First-principles data

TiNb2Br6 in P1 was studied in r2SCAN+rVV10, where its E_form equals -1.12 eV atom⁻¹.
Within r²SCAN, Lu3PbC in Pm-3m, cubic is found to have a G of 71.2 GPa and a Young's modulus E of 170 GPa.
Within GGA-PBE, CoMnO4H in P2/m, monoclinic is found to have a max. atomic moment of 2.24 μ_B, a magnetisation μ0M of 0.00 T and an energy by which FM order is favored over the best competing order of -74 meV per magnetic atom.
LaRu2B6 in Immm, orthorhombic was studied in GGA-PBE, where its mass per unit volume equals 7.23 g/cc, its atomization energy per atom equals 6.56 eV atom⁻¹ and its density of states at the Fermi energy equals 0.35 per eV per atom.
LiTiP2S6 in P312, trigonal was studied in r2SCAN+rVV10, where its volume per atom equals 20.0 Å³/atom.
Within r²SCAN, Ag6W4S11 in P21/m, monoclinic is found to have a volume per atom of 22.0 Å³/atom.
LuMo6AsS7 in P1, triclinic was studied in r²SCAN, where its net magnetization equals 0.00 μB/atom.
Within r2SCAN+U+rVV10, RbNiBr3 (rubidium nickel tribromide) in P63/mmc, hexagonal is found to have a spin polarisation of the current along its most favourable direction of 0.0 %, a max. AM spin splitting of 0.00 eV, a mean altermagnetic band splitting of 0.000 eV and a stabilization energy of the best altermagnetic state over the best non-altermagnetic state of -2.7 meV per magnetic atom.
Ca4VO5 in R-3m, rhombohedral was studied in r2SCAN+U, where its E_form equals -3.05 eV atom⁻¹.
Within HSE, cubic double perovskite Cs2AgFeBr6 is found to have a volume per atom of 32.5 Å³/atom.
Cs2Se in Cmce was studied in HSE, where its computed Eg^dir equals 1.96 eV.
Ba2HfS4 in I4/mmm was studied in HSE, where its computed Eg^dir equals 1.78 eV.
Within HSE, Ba2Lu2S5 in Cmcm, orthorhombic is found to have a computed Eg^dir of 2.53 eV.
Within GGA-PBE, SmRhIn2 in Cmcm (remark: 4f levels left out) is found to have a computed electronic band gap of 0.00 eV.
Cs2CuSb in Cmcm, orthorhombic was studied in r2SCAN+rVV10, where its net magnetization equals 0.00 μB/atom.
Within r²SCAN, K2BaI4 in Fd-3m is found to have an E_form of -1.77 eV atom⁻¹.